{"formula": "Ba2Zn4In3Sn", "sg": "C222", "case": "Co atom occupying a Zn lattice site (CoZn) (site 2 of 3), 1 in every 12 substituted", "xc": "PBEsol", "remark": "doubtful", "substitution energy [eV]": 1.27}
{"formula": "NiPbF6", "sg": "R-3", "xc": "LDA", "largest atomic spin magnetic moment [Bohr magnetons]": 1.615}
{"formula": "In3Al2AsSb4", "sg": "C2", "case": "Si atom occupying a Sb lattice site (SiSb) (site 3 of 4), 1 in every 12 substituted", "xc": "r²SCAN", "substitution energy [eV]": 1.37}
{"formula": "MnFe3Co2Ni4", "sg": "Pmm2", "xc": "MEAM (force field)", "volume [Å^3/atom]": 11.4}
{"formula": "H4Mn2P2SO9", "sg": "P1", "case": "pair in the close arrangement", "xc": "vdW-DF-cx", "remark": "not the ground state; doubtful: it includes the strain energy of another functional's geometry", "E(pair) − E(isolated defects) [eV]": 0.078}
{"formula": "Ca2Pd4ZnGe3", "sg": "P-4m2", "case": "In atom occupying a Pd lattice site (InPd) (site 1 of 3), 1 in every 16 substituted", "xc": "HSE06", "average DOS within approximately ±0.4 eV of the Fermi level [states/eV per atom]": 0.376}
{"formula": "Cu5Al2Si (100)", "sg": "I4/mmm", "case": "film 5.6 angstroms in thickness", "xc": "HSE06", "work function φ [eV]": 4.52}
{"formula": "Ca6Mg2O (111)", "sg": "Fm-3m", "case": "film 17.5 angstroms in thickness", "xc": "MACE-MPA-0 (machine-learned potential)", "surface energy γ [J/m2]": 0.43}
{"formula": "Au4Ag5 (110)", "sg": "I4/mmm", "case": "film 6.1 angstroms in thickness", "xc": "EAM (force field)", "surface energy γ [J/m2]": 1.21}
{"formula": "LiScI4", "sg": "C2/m", "case": "2D sheet, 1-layer", "xc": "PET-MAD-S 1.6+D3(BJ) (machine-learned potential)", "E_f [eV/atom]": -1.61}
{"formula": "BaMnP", "sg": "P4/nmm", "case": "(100) surface, 7.5 Å film", "xc": "HSE06", "calculated energy gap [eV]": 0.00}
{"formula": "Ca3SbBr3", "sg": "Pm-3m", "case": "neutral Sb-on-Br antisite, 28-atom cell", "xc": "HISS", "remark": "doubtful", "calculated widest DOS gap near the Fermi level EF [eV]": 1.073}
{"formula": "Cd4MnS4Se", "sg": "I-4", "case": "(100) surface, 18.3 Å film", "xc": "r²SCAN", "largest atomic spin magnetic moment [Bohr magnetons]": 4.374}
{"formula": "Hf6CuAs2", "sg": "P31m", "case": "neutral As vacancy defect (VAs), supercell size: 27 atoms", "xc": "HSE06", "average DOS within approximately ±0.4 eV of the Fermi level [states/eV per atom]": 0.571}
{"formula": "orthorhombic SiS2", "case": "W atom occupying a Si lattice site (WSi), 1 in every 16 substituted", "xc": "r²SCAN", "remark": "doubtful: it includes the strain energy of another functional's geometry", "substitution energy [eV]": 2.65}
{"formula": "Mo2Ga2C", "sg": "P63/mmc", "case": "Pd substituting for Mo, 1 in 16", "xc": "PBEsol", "substitution energy [eV]": 0.71}
{"formula": "HfTi3N4Se2", "sg": "Cm", "xc": "PET-OMat-S (machine-learned potential)", "aggregate shear-wave velocity VS [km/s]": 3.433, "elastic-constant Debye temperature TD [K]": 476.2}
{"formula": "FrMnBr3 (10-10)", "sg": "P63/mmc", "case": "film 13.2 angstroms in thickness", "xc": "HSE12s", "remark": "not the ground state", "ionization potential (IP) [eV]": 6.16}
{"formula": "Pb4SnSe3S2", "sg": "Cm", "xc": "PBEsol", "unit-cell parameter a [angstrom]": 7.327, "cell parameter along the b axis [angstrom]": 4.245, "lattice parameter c [angstrom]": 17.49, "ρ_calc [g/cc]": 7.700, "mean distance to the closest neighbouring atom [angstrom]": 2.976, "avg. distance from S to its 6 NNs [angstrom]": 2.962}
{"formula": "Ga2Al3As3Sb2", "sg": "Imm2", "case": "(100) surface, 8.3 Å film", "xc": "MS-B86bl", "remark": "doubtful: it includes the strain energy of another functional's geometry", "surface energy γ [J/m2]": 0.58}
{"formula": "Hf3TiPt6Ni6", "sg": "Fmm2", "xc": "BEEF-vdW", "remark": "doubtful: it includes the strain energy of another functional's geometry", "E_mix (ref. Ti2Pt3Ni3 and Hf2Pt3Ni3, both Pmmm) [meV atom⁻¹]": 5.353}
{"formula": "RaSr2F6", "sg": "I4/mmm", "case": "neutral Ra vacancy defect (VRa), supercell size: 36 atoms", "xc": "HSE06", "calculated widest DOS gap near the Fermi level EF [eV]": 7.418, "calculated occupied-unoccupied gap [eV]": 0.027, "total spin magnetic moment of the cell [Bohr magnetons]": 2, "largest atomic spin magnetic moment [Bohr magnetons]": 0.206}
{"formula": "Sc6PtCu5", "sg": "Cmmm", "xc": "r2SCAN+SOC", "average DOS within approximately ±0.4 eV of the Fermi level [states/eV per atom]": 0.659}
{"formula": "LaGa2Ge2", "sg": "P-3m1", "xc": "PET-OMat-S (machine-learned potential)", "polycrystalline shear modulus in the Voigt-Reuss-Hill approximation [GPa]": 33.06, "VRH Young's modulus [GPa]": 83.66, "C11 [GPa]": 98.61, "C12 [GPa]": 38.88, "C13 [GPa]": 39.39, "C33 [GPa]": 102.5}
{"formula": "Cd3S2Te (10-10)", "sg": "P63mc", "case": "film 7.4 angstroms in thickness", "xc": "LDA", "ionization potential (IP) [eV]": 5.36}
{"formula": "NiCuAl2", "sg": "R3m", "xc": "MACE-MPA-0 (machine-learned potential)", "K0 [GPa]": 116}
{"formula": "Sn4Ge5Si7", "sg": "P3m1", "case": "neutral Ge vacancy (site 5 of 5), 48-atom cell", "xc": "r2SCAN+rVV10", "remark": "doubtful: the moment doesn't fit the electron count, so bands are partly filled on this k-mesh", "total spin magnetic moment of the cell [Bohr magnetons]": 0.889, "largest atomic spin magnetic moment [Bohr magnetons]": 0.193}
{"formula": "Bi2OS2", "sg": "P4/nmm", "case": "P atom occupying a S lattice site (PS) (1-fold site), x_P = 12.5%", "xc": "rVV10", "unit-cell parameter a [angstrom]": 3.996, "lattice parameter c [angstrom]": 14.31, "d_avg (doped site to nearest atom) [angstrom]": 2.621, "change in average atomic volume [%]": 0.388}
{"formula": "MgSc6In", "sg": "P4/mmm", "case": "Ta atom occupying a Sc lattice site (TaSc) (next to 2 In, 2 Mg and 8 Sc), 1 in every 24 substituted", "xc": "mBEEF", "average DOS within approximately ±0.4 eV of the Fermi level [states/eV per atom]": 1.304}
{"formula": "Sc2Ga2Al", "sg": "P4/mbm", "case": "neutral Ga vacancy defect (VGa), 30-atom host supercell, chemical potentials taken from the elemental phases", "xc": "HSE06", "remark": "doubtful: it includes the strain energy of another functional's geometry", "formation energy E_f [eV]": 1.72}
{"formula": "Mg2PdBi", "sg": "P4/mmm", "case": "neutral Pd vacancy defect (VPd), supercell size: 32 atoms", "xc": "MS1", "average DOS within approximately ±0.4 eV of the Fermi level [states/eV per atom]": 0.347}
{"formula": "La2Rh4ZnGe3", "sg": "P-4m2", "case": "neutral La vacancy defect (VLa), supercell size: 30 atoms", "xc": "r2SCAN+SOC", "average DOS within approximately ±0.4 eV of the Fermi level [states/eV per atom]": 0.531}